Calculated properties

(0001) face of AlN with three quarters of its outermost aluminum atoms bound to OH and the remainder to H2O, N atom (bonded to 2 C and Hf; accepting an H bond from O; one of 3 alike) of intact adsorbed Hf(NMe2)4, adsorption density 1.00 nm⁻²; r2SCAN ΔSCF on r2SCAN+rVV10 geometries (remark: its lab check passed, but had no case like this; the slab has an unscreened polarization field; the surface is metastable, as it has a lower form; at best metastable, as a reacted form is lower); core-hole screening contribution to the N 1s BE shift relative to the substrate signal 0.53 eV